We ran GW (G0W0 from PBE) on 2H-stannic sulfide (+1% uniaxial strain parallel to [1-100]) and found that its calculated E_gap is 2.0 eV. In experiments on unstrained SnS2 (CdI2 type, berndtite, P-3m1), the band gap is 2.2 eV.

We ran PBE on Sc3V3Bi2 (space group Amm2) (remark: doubtful) and found that its calculated E_gap is 0.0 eV.